Simulation summary

Within PBEsol+U, ScVO3 (space group R3c) (remark: doubtful: it includes the strain energy of another functional's geometry) is found to have an alloy formation enthalpy from the R-3c parent compounds V2O3 and Sc2O3 of -6.135 meV per atom.